Compound & System & Theory & Remark & E$_{FS}$ − E$_{IS}$ [eV] \\
\hline
dangling bond of C3≡Si• type near the SiO$_2$/4H-SiC(1$\bar{1}$00) interface & 0.2 Å into the 4H-SiC from interface 1, total charge 0, reaction: Si• + HF → Si-F + H & LC-ωPBE & one path at one site in one model; the released atom ends up bonded, not free; the products have a lower arrangement; not checked against measurements & 0.25 \\
a Si dangling bond (backed by two O and one Si) near the interface of SiO2 on Si0.75Ge0.25(110) strained to Si & 1.4 Å into the amorphous SiO2 from interface 1, total charge 0, reaction: Si-Cl + H2O → Si-OH + HCl & HISS & one path at one site in one model; not checked against measurements & 0.00 \\